Calculated properties

When the point defect Va$_{N}$ in ordered In$_{0.25}$Ga$_{0.75}$N (space group P$\bar{4}$3m, cubic) is calculated with DD-RSH-CAM, the trap level E$_{t}$ − E$_{v}$ (3+/2+) is 0.48 eV, the trap depth E$_{c}$ − E$_{t}$ (3+/2+) is 1.91 eV, the trap level E$_{t}$ − E$_{v}$ (2+/+) is 0.59 eV, the trap depth E$_{c}$ − E$_{t}$ (2+/+) is 1.80 eV, the trap level E$_{t}$ − E$_{v}$ (+/0) is 2.38 eV and the trap depth E$_{c}$ − E$_{t}$ (+/0) is 0.02 eV.
We ran DD-RSH-CAM on the point defect O$_{Sb}$ in MgSrSbF (space group P4/nmm, tetragonal) and found that its trap level E$_{t}$ − E$_{v}$ (+/0) is 1.96 eV and its trap depth E$_{c}$ − E$_{t}$ (+/0) is 0.02 eV.